According to PBE, ScAg₂ (space group #139) (uniaxial strain ∥ [110]: +1.5%, transverse dimensions constant) has an avg. NN distance rNN of 2.929 Å, a shortest bond length from Ag to its first coordination sphere of 2.929 Å and a longest Ag–X distance (X = first-shell neighbor) of 2.998 Å. According to LDA, Bi₃SbS₂Te₄ (space group #8) (+2.25% shear, axes [100] and [010]) has an avg. NN distance rNN of 2.886 Å, a shortest bond length from S to its first coordination sphere of 2.589 Å and a longest S–X distance (X = first-shell neighbor) of 3.174 Å. According to PBEsol, WO3 (space group P4/nmm) (+2.25% uniaxial strain along [001], other dimensions held) has an avg. NN distance rNN of 1.834 Å, a shortest bond length from O to its first coordination sphere of 1.764 Å and a longest O–X distance (X = first-shell neighbor) of 1.905 Å. According to LDA, LuOCl (space group #129) (lattice parameters set to LaOCl values) has an avg. NN distance rNN of 2.547 Å and a ⟨d⟩ from the Lu site to its 4 NNs of 2.244 Å. At the PBEsol level, TiFeCoNi (space group #25) (lattice parameters set to MnFeCoNi values) shows an avg. NN distance rNN of 2.339 Å and a ⟨d⟩ from the Ti site to its 12 NNs of 2.472 Å. According to PBEsol, a freestanding sheet of Sc₂PCl₂I has an avg. NN distance rNN of 2.573 Å, an out-of-plane distance between the outermost atoms of 8.661 Å, a length of lattice vector a of 3.701 Å, a lattice constant b of 7.223 Å and an average distance from the Sc site to its first coordination shell of 2.744 Å. According to PBEsol, CdZnS₂ (space group #8) (+5.4% shear, axes [100] and [010]) has an avg. NN distance rNN of 2.372 Å, a shortest bond length from Zn to its first coordination sphere of 2.308 Å and a longest Zn–X distance (X = first-shell neighbor) of 2.383 Å. At the PBEsol level, Er₃TlC (space group #221) (lattice parameters set to Sc₃TlC values) shows an avg. NN distance rNN of 2.438 Å and a ⟨d⟩ from the Er site to its 2 NNs of 2.251 Å. At the LDA level, spinel Mg₂VO₄ (+2.4% shear, axes [001] and [110]) shows an avg. NN distance rNN of 1.871 Å, a shortest bond length from V to its first coordination sphere of 1.796 Å and a longest V–X distance (X = first-shell neighbor) of 1.804 Å. At the PBEsol level, CdHgZn₂S₄ (space group #8) (-3% (100) biaxial strain, out-of-plane dimension fixed) shows an avg. NN distance rNN of 2.328 Å, a shortest bond length from Hg to its first coordination sphere of 2.453 Å and a longest Hg–X distance (X = first-shell neighbor) of 2.487 Å. At the PBE level, AlIn₂GaN₂As₂ (space group #3) (uniaxial strain ∥ [010]: +1.6%, transverse dimensions constant) shows an avg. NN distance rNN of 2.194 Å, a shortest bond length from In to its first coordination sphere of 2.335 Å and a longest In–X distance (X = first-shell neighbor) of 2.575 Å. At the PBEsol level, Zr₂NiZnGe₂ (space group #71) (-2.4% (010) biaxial strain, out-of-plane dimension fixed) shows an avg. NN distance rNN of 2.552 Å, a shortest bond length from Ni to its first coordination sphere of 2.459 Å and a longest Ni–X distance (X = first-shell neighbor) of 2.946 Å. At the PBEsol level, Cu₆FeGeS₈ (space group #216) (-2.4% (001) biaxial strain, out-of-plane dimension fixed) shows an avg. NN distance rNN of 2.191 Å, a shortest bond length from Fe to its first coordination sphere of 2.140 Å and a longest Fe–X distance (X = first-shell neighbor) of 2.140 Å. At the PBEsol level, In₄AlP₅ (space group #8) (uniaxial strain ∥ [010]: -2.25%, transverse dimensions constant) shows an avg. NN distance rNN of 2.453 Å, a shortest bond length from P to its first coordination sphere of 2.359 Å and a longest P–X distance (X = first-shell neighbor) of 2.541 Å. At the PBE level, GeTiO4 (space group P-421m) (on the lattice of HfTiO4) shows an avg. NN distance rNN of 1.982 Å and a ⟨d⟩ from the Ge site to its 6 NNs of 2.016 Å. At the PBEsol level, MnFe₂ (space group #67) (+2.4% (100) biaxial strain, out-of-plane dimension fixed) shows an avg. NN distance rNN of 2.422 Å, a shortest bond length from Fe to its first coordination sphere of 2.439 Å and a longest Fe–X distance (X = first-shell neighbor) of 2.472 Å.